With PBEsol, we obtain for the (100) surface plane of ordered Cd0.2Hg0.8S [Imm2] (8.3 Å film) an electron affinity of 4.76 eV.
Calculations on ordered InP0.5Sb0.5 [R3m] with LDA yield a formation energy of -0.10 eV per atom.